Crystal, Symmetry, Case, Theory, Remark, Result
bare Mo(110), -, "C atom (bonded to 2 H, C and Ru, and to 3 Mo of the surface) of intact adsorbed (2,4-dimethylpentadienyl)(ethylcyclopentadienyl)ruthenium, coverage 0.89 per nm²", r²SCAN ΔSCF on r²SCAN+rVV10 geometries, "not checked against measurements; partly dissociated, with a bond stretched by over 18%", "core-level C 1s binding-energy shift (relative to C bonded to 2 H, C and Ru in gaseous Ru(EtCp)(dmpd), after adding the adsorbate-free surface's work function) 0.54 eV; initial-state part of the C 1s shift (relative to C bonded to 2 H, C and Ru in gaseous Ru(EtCp)(dmpd), after adding the adsorbate-free surface's work function) 3.22 eV; final-state (screening) part of the C 1s shift (relative to C bonded to 2 H, C and Ru in gaseous Ru(EtCp)(dmpd), after adding the adsorbate-free surface's work function) -2.68 eV"
nitrogen at the Σ7 (321)[-111] symmetric tilt grain boundary in fcc rhodium, -, one impurity atom per 0.81 nm², PBEsol, only its sign in r2SCAN was checked against measurements, "free-surface minus interface segregation energy per solute atom (Rice-Wang, negative = embrittling), with the most stable site on either fracture surface -1.48 eV"
layered hexagonal (held flat) Zn0.67Mg0.33O with Y on 8.33% of the cation sites and compensating vacancies on 4.17% of the cation sites, -, "stress-free, one quasi-random Zn26Mg16Y4O48 cell", LDA, not checked against measurements, relative energy with respect to the wurtzite phase 43.3 meV per formula unit
a 6-atom Mn cluster on monolayer h-BN, -, "lowest form found, unreacted with the surface", r²SCAN+rVV10, this method missed its lab check, "island binding energy per atom with respect to well-separated adatoms (> 0 if bound) 1.37 eV; energy required to detach a single atom from the cluster onto the bare surface as an isolated adatom 2.20 eV; per-atom atomisation energy of the adsorbed cluster into gas-phase atoms, leaving the clean slab 1.54 eV; fragmentation energy, N → 4 + 2 atoms, both fragments adsorbed 3.43 eV; fragmentation energy, N → 3 + 3 atoms, both fragments adsorbed 4.09 eV"
SiHCl3 adsorbed on Cl-terminated Si(100)-(2×1) with one Cl per dimer atom, -, "adsorbed as the whole molecule, 0.85 per square nanometre", HSE06-D3//r²SCAN+rVV10, not checked against measurements, adsorption energy E_ads (negative = exothermic) -0.33 eV
the aqueous equilibrium [Ba(H2O)9]²⁺ + C3H2O4²⁻ ⇌ [Ba(C3H2O4)(H2O)6] + 3 H2O, -, "ligand, in any protonation state: malonate", ωB97M-V/SMD//B3LYP-D4 with 12 explicit outer waters, this method missed its lab check; the method's mean absolute error on like measurements is 1.8 log units, decadic logarithm of the complexation constant at 25 °C 0.9; standard Gibbs energy of reaction (Δ_rG°) at 25 °C -5.4 kJ mol⁻¹
niobium trialuminide, I4/mmm, "D0_22 structure, 0.2 at.% excess Al", PBEsol + dilute-defect thermodynamics, the same calculation in r2SCAN missed its lab check on diffusion in compounds; a lower path may exist, "effective E_a of diffusion by the Nb vacancy mechanism at 300 °C, basal plane, sum of formation and migration energies 4.36 eV; Q_2V,eff (⟂ c, 300 °C), E_f,2V + E_m,2V 4.89 eV"
MoOBr adspecies on the Si termination of Mo3Si(110), -, -, detailed balance with unit sticking on RPBE//rev-vdW-DF2, the same calculation in rev-vdW-DF2 missed its lab check on binding energies, base-10 logarithm of the desorption rate constant in s⁻¹ at 200 °C -22.8; base-10 logarithm of the desorption rate constant in s⁻¹ at 300 °C -15.6; base-10 logarithm of the desorption rate constant in s⁻¹ at 400 °C -10.6
single magnesium adatom on suspended monolayer InSe without defects, -, -, RPBE on r²SCAN+rVV10 geometries, not checked against measurements; may not be converged; a trap on the path costs more to leave, "ΔE‡ for passage through the sheet, relative to the landing site 1.10 eV"
O vacancy decorated with 2 F atoms near the amorphous Al2O3/amorphous In3GaZn2O8 interface, -, 0.4 Å into the a-Al2O3 from interface 2, HSE06, one site in one model; shallow levels aren't counted; includes a wider rearrangement of the stack, stable charge q between the valence and conduction band edges of a-In3GaZn2O8 0.00 e
cyclo[CH(SiCl2)CHCHCHCH]* ⟶ cyclo[CH(SiCl)CHCHCHCH]* + Cl* on NbSi2(10-12) with Si termination, -, -, harmonic transition-state theory on optB88-vdW//rev-vdW-DF2, the same calculation in rev-vdW-DF2 missed its lab check on barriers, "log10 of the forward rate constant in s⁻¹ at 200 °C 11.5; log10 of the forward rate constant in s⁻¹ at 300 °C 11.8; log10 of the forward rate constant in s⁻¹ at 400 °C 11.9; log10 of the site-normalized backward rate constant in s⁻¹ at unit coverages, 300 °C 9.3"
Sn_4/α-cristobalite SiO2(101) with 4.9 single Si–OH groups per nm², -, "most favorable adsorption geometry found, cluster unreacted with the surface", rev-vdW-DF2, the same calculation in r2SCAN+rVV10 missed its lab check; may include a change of the surface itself, energy required to detach a single atom from the cluster onto the bare surface as an isolated adatom 2.99 eV
the gas-phase protolysis SiH(CH3)3 + HI → SiHI(CH3)2 + CH4, -, -, ωB97M-V//ωB97X-D3(BJ), -, Eckart tunneling correction factor for the highest transition state at 100 °C 1; Eckart tunneling correction factor for the highest transition state at 200 °C 1; Eckart tunneling correction factor for the highest transition state at 300 °C 1; Eckart tunneling correction factor for the highest transition state at 400 °C 1
RuO4(a) → RuO3(a) + O(a) on the Ru(0001) surface with a preadsorbed silicon density of 11.8 atoms/nm², -, lateral cell area: 1.02 nm², harmonic transition-state theory on RPBE//rev-vdW-DF2, "it may split as it lands; the layer has a lower arrangement that the search missed; the barrier may be too high, as the path starts above the reactants' lowest state; the saddle has no imaginary mode on a rigid slab; the surface itself rearranges; the layer rearranges into a lower form than its reference; may be too fast, as any rise to the separated fragments isn't counted", log10 of the forward rate constant in s⁻¹ at 200 °C 10.7; log10 of the forward rate constant in s⁻¹ at 300 °C 11.1; log10 of the forward rate constant in s⁻¹ at 400 °C 11.4
additional ruthenium atom in the amorphous Ti38B25N37 matrix, -, "relaxed from the largest voids, site-averaged", RPBE on r²SCAN geometries, the same calculation in r2SCAN missed its lab check; a learned potential made the glass; single hops understate the barrier to diffusion, "lowest single-hop migration barrier 1.53 eV; solution energy at the saddle point of the lowest-barrier hop, relative to bulk Ru 2.21 eV"
SiO2 on the polar faces of 4H-SiC, -, added F atom (bonded to 1 Si at 1.59 Å; 0.7 Å into the amorphous SiO2 from the interface at the Si face (0001) of 4H-SiC) at a Si dangling bond (backed by three C) with added F (charge 0; 0.1 Å into the 4H-SiC from the interface at the Si face (0001) of 4H-SiC) in a stack, r²SCAN ΔSCF on HSE06 geometries, atoms' shifts narrowly missed their lab check; one small model of the interface, F 1s core-level binding energy referenced to the VBM of 4H-SiC and calibrated against one experimental peak 684.56 eV
4H-silicon carbide, P6_3mc, "substitutional Au impurity at the Si site, 4H structure, hexagonal Si lattice site, charge-neutral, spin moment 3 μ_B per defect, 1×10²⁰ defects per cm³", HSE06 (partly with r²SCAN force constants) + T-matrix and Boltzmann transport, "the same calculation in r2SCAN missed its lab check; leaves out scattering by the defect's spin or reorientation; from a small supercell, whose images affect the defect strongly", average rate of phonon scattering by defects at 2 THz 9.7 ns⁻¹; average rate of phonon scattering by defects at 3 THz 1200 ns⁻¹; average rate of phonon scattering by defects at 4 THz 83 ns⁻¹; average rate of phonon scattering by defects at 6 THz 41 ns⁻¹; average rate of phonon scattering by defects at 8 THz 65 ns⁻¹; average rate of phonon scattering by defects at 12 THz 99 ns⁻¹
interstitial H at the coincidence interface of tetragonal MoSi2(110) with two sheets of graphene, -, "area per solute 0.71 nm², commensurate at 4:13 surface cells, twist angle of 13.9°, in-plane strains of 2.1% and 1.8% in the graphene", RPBE+D4, "the same calculation in r2SCAN missed its lab check; an idealized interface, with no sites tried inside the graphene", "W_sep(with solute) − W_sep(clean) per solute atom (Rice-Wang, solute on the graphene fracture surface) 1.46 eV"
gas-phase ion-pair dissociation e⁻ + YO(OH) → Y(OH)⁺ + O⁻ + e⁻, -, -, PBE0-D3(BJ)//ωB97X-D3(BJ), not checked against measurements, thermochemical onset at 0 K 10.77 eV
amorphous In-Ga-Zn oxide (In:Ga:Zn = 2:1:1), -, "O atom (bonded to 2 In and 1 Ga; to 2 In, 1 Ga and 1 Zn without the defect; 1.36 Å from the defect) at interstitial H (charge -1; as a hydroxyl; nearest metals Zn at 2.1 Å, Zn at 2.3 Å, Ga at 2.3 Å, In at 2.7 Å and In at 3.0 Å)", HSE06 on r²SCAN geometries, "such values missed their lab check; a learned potential made the glass; it may ionize in a larger cell; metals trap two of the electrons, and in HSE06 such forms are almost never as stable as charge +1", electric quadrupole coupling constant C_Q of the O-17 nucleus -2.39 MHz
amorphous ternary oxide containing gallium and zinc in a mole ratio of 2 to 1, -, "Ga atom (neighbours O at 1.81, 1.82 and 1.84 Å; nearest metal Ga at 2.75 Å; 2.63 Å from the defect) at an O vacancy (charge +1; the missing O was bonded to 3 Ga; nearest metals Ga at 1.5 Å, Ga at 2.2 Å, Ga at 2.6 Å, Zn at 3.3 Å and Ga at 3.3 Å)", HSE06 on r²SCAN geometries, a learned potential made the glass; this form is never the stable one in HSE06, s-orbital spin population in the atom's PAW sphere 0.047 electrons; p-projected spin density integrated over the atomic PAW sphere 0.086 electrons; d-orbital spin population in the atom's PAW sphere 0.018 electrons
amorphous indium gallium zinc oxide with an atomic ratio of In:Ga:Zn = 1:4:1, -, "O atom (neighbours Ga at 1.93 Å (which has 4 O), Zn at 1.97 Å (4 O), In at 2.24 Å (5 O), In at 2.25 Å (4 O); 2.79 Å from the defect) at an O vacancy (charge 0; the missing O was bonded to 1 In and 2 Ga; nearest metals In at 1.1 Å, Ga at 1.5 Å, Ga at 3.2 Å, Ga at 3.3 Å and Ga at 3.4 Å)", LAK on r²SCAN geometries, such values missed their lab check; a learned potential made the glass; includes a lasting rearrangement of the glass, electric quadrupole coupling constant C_Q of the O-17 nucleus -3.20 MHz; η_Q 0.73
(010)-oriented monoclinic HfO2 between two (001)-oriented TiN electrodes, -, Ti atom (bonded to 5 N at 1.99 to 2.14 Å and 1 F at 2.16 Å; bonded to the added F; in the electrode's outer plane) at interstitial F (2.0 Å into the monoclinic HfO2(010) from the electrode's outer plane) in a stack, LAK ΔSCF on r²SCAN geometries, "atoms' shifts narrowly missed their lab check; one small model of the interface; the stack has a lower, rebuilt form; includes a wider rearrangement of the stack; atoms move off their sites", Ti 2p BE shift vs. the same atom without the defect -0.07 eV
PH3 on clean β-Ga2O3(010), -, "adsorbed as the whole molecule, 0.73 per square nanometre", r²SCAN+rVV10, "the surface is metastable, as it has a lower form", "deformation energy of the surface 0.35 eV; ΔE_def of the adsorbate 0.16 eV; interaction energy (E_int) of the distorted fragments, adsorbate and surface -1.76 eV; dispersion component of the adsorption energy from the nonlocal correlation functional -0.18 eV; change in zero-point energy upon adsorption 0.10 eV; maximum harmonic frequency of the adsorbate 2531 1/cm"